{"compound": "Si", "system": "point defect Nb(i), charge +2, spin 3/2, about Td symmetry, nucleus: Si with 4 Si at 2.34 to 2.36 Å, 4.83 Å from the atom with the most spin, mean of 4 alike", "method": "HSE06 hybrid DFT", "remark": "sensitive to the k-mesh; rough, as it's sensitive to the k-mesh; the isotropic part lacks core polarization", "isotropic ²⁹Si hyperfine coupling a [MHz]": -9.12, "axial ²⁹Si hyperfine coupling b (A∥ = a + 2b) [MHz]": -1.45}